DFT results

hexagonal ZrHfSbAs [P-6m2, hexagonal] was studied in r²SCAN, where its cell volume per atom equals 22.0 Å³/atom.

orthorhombic Ga2Pd2Ba3 [Immm, orthorhombic] was studied in PBEsol, where its cell volume per atom equals 28.8 Å³/atom.

Within r²SCAN, UWB4 [Cmmm] (remark: doubtful) is found to have a cell volume per atom of 10.6 Å³/atom.

monoclinic Lu3LaO6 [Cm, monoclinic] was studied in r²SCAN, where its cell volume per atom equals 13.8 Å³/atom.

monoclinic Cu8HgMgP4 [C2/m, monoclinic] was studied in PBEsol, where its cell volume per atom equals 14.3 Å³/atom.

Within PET-OMAD-S+D3(BJ) (machine-learned potential), rhombohedral VCu3STe3 [R3m, rhombohedral] is found to have a cell volume per atom of 21.5 Å³/atom.

Within PBEsol, tetragonal Ga2Ca2Sr [I4/mmm, tetragonal] is found to have a cell volume per atom of 30.0 Å³/atom.

cubic Mn5Ge3 [Im-3m, cubic] was studied in rVV10, where its cell volume per atom equals 12.3 Å³/atom.